Computed values

Crystal & Case & Method & Remark & In 3d core-level shift (CLS) from the mean In binding energy in the pristine film [eV] \\
\hline
amorphous InGaZnO₄ with a low mass density of 5.24 g cm⁻³ & In atom (with a share of the trapped electrons; neighbours O at 2.13, 2.14, 2.21 and 2.24 Å; nearest metal In at 2.81 Å; 1.72 Å from the defect) at an O vacancy (charge 0; the missing O was bonded to 2 In and 1 Ga; nearest metals In at 1.7 Å, In at 1.8 Å, Ga at 2.2 Å, Ga at 2.9 Å and In at 3.4 Å) & LAK ΔSCF on r²SCAN geometries & not checked against measurements; a learned potential made the glass & -0.68 \\